rev-vdW-DF2//r²SCAN+rVV10 run on monolayer h-BN, etch step F2(g) → F (near the surface, with no covalent bond to it) + F (on 1 B) (F2 breaking its F-F bond), 1.35 nm² cell (remark: not checked against measurements; a structure isn't fully relaxed) finished: E(product) − E(separated reactants) = -0.39 eV
RPBE//rev-vdW-DF2 run on surface step Ir(C2H4)(acac)* → Ir(C2H4)* + acac* on the Ir(211) surface, acac: acetylacetonate (remark: this method puts whole depositions too far uphill) finished: ΔE_rxn (species adsorbed separately) = -0.93 eV
RPBE//rev-vdW-DF2 run on *SiH2F2 → *SiH2F + *F over Mo(111) (remark: not checked against measurements) finished: ΔE_rxn (species adsorbed separately) = -1.14 eV
rev-vdW-DF2//r²SCAN+rVV10 run on otherwise clean Si(001)-2×1 with rebonded SB steps, reaction H* + H* → H2(g) (recombinative desorption) at two neighbouring rebonded atoms at a step's foot (Si-H and Ge-H), 4.73 nm² cell (remark: not checked against measurements; a structure isn't fully relaxed; the steps were kept buckled, though a level form with spins is lower in some methods) finished: ΔE_rxn (separated products) = 1.43 eV, energy change of reaction up to the adsorbed products = 1.37 eV, desorption energy of the gaseous product = 0.06 eV
optB88-vdW//rev-vdW-DF2 run on SiCl3* -> SiCl2* + Cl* on IrSi(011) with Si termination, in the b < a < c setting (remark: not checked against measurements) finished: ΔE_rxn (species adsorbed separately) = -0.65 eV
PBE0-D3(BJ) on r²SCAN+rVV10 geometries run on amorphous SiBCN containing 8 atomic percent hydrogen (modeled as Si28B24N54C8H10), reaction B-N + NH3 → B-NH2 + H-N of one molecule with one B-N bond, at one 1.48 Å bond picked for a low transition state, with the attacked B bonded to 2 N and 1 C, and the leaving N to 2 B and 1 Si at angles of 102° and 112° to the bond (remark: the same calculation in r2SCAN+rVV10 missed its lab check on reaction energies; the glass is a bond-switching model; other bonds change too; this glass's gap and easiest reactions may be those of defects; the molecule falls apart with next to no barrier) finished: reaction energy ΔE referenced to the isolated molecule and the bare glass, negative if favorable = -1.37 eV
r²SCAN+rVV10//rev-vdW-DF2 run on the reaction AlH3Cl* → AlH2Cl* + H* on Al/Ni-terminated NiAl(110) (remark: this method puts whole depositions too far uphill) finished: ΔE_rxn (species adsorbed separately) = -0.14 eV
optB88-vdW//rev-vdW-DF2 run on *CH3NH2 → *CH2NH2 + *H over Ru(10-15) (remark: not checked against measurements) finished: ΔE_rxn (species adsorbed separately) = -0.38 eV
HSE06-D3(BJ)//r²SCAN+rVV10 run on a-SiO2 with an OH site density of 4.1 sites/nm², reaction O-H* + MoCl5 → O-MoCl4* + HCl at a full inhibitor layer of butyl(dimethylamino)dimethylsilane (bound by SiMe2(nBu)(NMe2) + H* → SiC6H15* + C2H7N; 2.1 per nm²), 1.45 nm² cell (remark: not checked against measurements; one patch of a glass that a learned potential made; the slab has a lower form) finished: energy change of reaction from isolated reactants to adsorbed products = 0.40 eV, reaction energy to the fully separated products, referenced to the separated reactants = 0.10 eV
RPBE//rev-vdW-DF2 run on the reaction MoO(OH)Br2* → MoOBr2* + OH* on Mo/N-terminated β-Mo2N(001) (remark: this method puts whole depositions too far uphill) finished: ΔE_rxn (species adsorbed separately) = 0.82 eV
rev-vdW-DF2 run on CCHCHC(ads) → 2 CHC(ads) on NbSi2(10-12) with Si termination (remark: not checked against measurements) finished: ΔE_rxn (species adsorbed separately) = 0.02 eV
r²SCAN+rVV10//rev-vdW-DF2 run on the reaction CH3C(CH)OH* → CH2C(CH)OH* + H* on Rh(111) (remark: not checked against measurements; the slab's lower magnetic state isn't used) finished: ΔE_rxn (species adsorbed separately) = -0.18 eV
r²SCAN+rVV10//rev-vdW-DF2 run on C2 dissociation (C2* → 2 C*) on the mixed Al/Rh termination of RhAl(110) (remark: not checked against measurements) finished: ΔE_rxn (species adsorbed separately) = 2.07 eV
rev-vdW-DF2 run on HBr* dissociation to Br* and H* on the Si-terminated (112) surface of tetragonal WSi2 (remark: not checked against measurements) finished: ΔE_rxn (species adsorbed separately) = -1.87 eV
rev-vdW-DF2//r²SCAN+rVV10 run on otherwise clean silicon(001)-2×1 with one arsenic atom in the nearest like top site not bonded to the site, reaction Cl* + H* → HCl(g) (recombinative desorption) at the two atoms of one dimer (Si-Cl and Si-H), 2.36 nm² cell (remark: not checked against measurements) finished: ΔE_rxn (separated products) = 2.69 eV, energy change of reaction up to the adsorbed products = 2.47 eV, desorption energy of the gaseous product = 0.22 eV
RPBE//r²SCAN+rVV10 run on Ge(111) covered by 1 ML Cl (one per top Ge atom), etch step (*Ge)2GeCl2 + HCl(g) → (*Ge)GeCl3 + *GeH (HCl breaking the Ge-Ge back bond; once the site has reacted with 1 HCl), 1.25 nm² cell (remark: not checked against measurements; includes the strain of a crowded layer; other bonds change too; the product isn't quite the equation's) finished: E(product) − E(separated reactants) = -0.55 eV
rev-vdW-DF2//r²SCAN+rVV10 run on clean W(110), reaction AlEt3 → AlEt2* + Et* (AlEt3 = triethylaluminium) at a full inhibitor layer of (dimethylamino)trimethylsilane (bound by SiMe3(NMe2) → SiC5H14N* + ½ H2; 2.0 per nm²), 1.48 nm² cell (remark: not checked against measurements) finished: energy change of reaction from isolated reactants to adsorbed products = -1.02 eV
r²SCAN+rVV10//rev-vdW-DF2 run on reaction Al(CH3CH(CH2)CH3)(EtCp)* → Al(EtCp)* + CH3CH(CH2)CH3* on Al/Ir-terminated IrAl(110) (remark: this method puts whole depositions too far uphill) finished: ΔE_rxn (species adsorbed separately) = 0.31 eV
r²SCAN+rVV10//rev-vdW-DF2 run on reaction Ta(CH3O)* → Ta* + CH3O* on N-terminated ε-TaN(10-11) (remark: this method puts whole depositions too far uphill) finished: ΔE_rxn (species adsorbed separately) = 0.52 eV
r²SCAN on r²SCAN+rVV10 geometries run on organosilicate glass (SiCOH) with one methyl group to three Si (modelled as Si30C10O55H30), reaction Si-CH3 + H2 → Si-H + CH4 of one molecule with one Si-CH3 bond, mean over 3 typical bonds (remark: the same calculation in r2SCAN+rVV10 missed its lab check on reaction energies; the glass is a bond-switching model) finished: reaction energy ΔE (from the isolated molecule and bare glass, byproduct released as gas, negative if favorable) = -0.14 eV
rev-vdW-DF2//r²SCAN+rVV10 run on hydrogen-passivated silicon (001) 2×1 surface at +1.5% strain parallel to the surface, reaction SiH2(g) + H* → SiH3* (insertion in a surface bond) at a surface Si atom, 2.44 nm² cell (remark: not checked against measurements; a structure isn't fully relaxed) finished: energy of the product relative to the separated reactants = -2.75 eV
r²SCAN+rVV10//rev-vdW-DF2 run on Mo–F bond scission of MoF* to Mo* + F* over the Si termination of Mo5Si3(110) (remark: this method puts whole depositions too far uphill) finished: ΔE_rxn (species adsorbed separately) = 0.84 eV
optB88-vdW//r²SCAN+rVV10 run on model Ru native oxide: disordered RuO2 overlayer on Ru(0001), 3.8 OH per nm², reaction HfCl4 → HfCl3* + Cl* at a full inhibitor layer of bis(dimethylamino)dimethylsilane (bound by SiMe2(NMe2)2 + H* → SiC4H12N* + C2H7N; 1.9 per nm²), 1.57 nm² cell (remark: not checked against measurements; its electronic state is in doubt; one patch of a glass that a learned potential made) finished: energy change of reaction from isolated reactants to adsorbed products = -1.63 eV
rev-vdW-DF2//r²SCAN+rVV10 run on bare TiN(100), reaction WF6 → WF6* (between the inhibitors) at a full inhibitor layer of acetylacetone (enol) (bound by Hacac → C5H7O2* + ½ H2; 3.4 per nm²), less one molecule per cell,, 1.78 nm² cell (remark: not checked against measurements) finished: energy change of reaction from isolated reactants to adsorbed products = -1.70 eV